Q: What does HISS give for Hf₂MnPd₉ (space group No. 123)?
A: The electronic density of states near the Fermi level (within about 0.4 eV) is 0.208 states/eV per atom, the spin polarization P close to the Fermi level is -3.72 % and the largest single-site spin moment (m_max) is 4.611 Bohr magnetons.